DFT results

Formula & System & Theory & Remark & Energy of the Zn_Cu–V_Cu pair relative to the most stable Zn state there [eV] & Excess energy of interstitial or interstitialcy Zn over the most favorable Zn state there [eV] \\
\hline
interfacial diffusion of Zn at the Cu(111)/α-Al$_2$O$_3$(0001) coincidence interface with Al termination & 13:4 lattice match, 13.9° rotation, strains of -4.2% and -4.2% in Al$_2$O$_3$ & r²SCAN & this method missed its lab check; an idealized interface; metastable, as the host can rebuild around the defect; the cell's two interfaces act on each other across the thin layer & 0.14 & 0.71 \\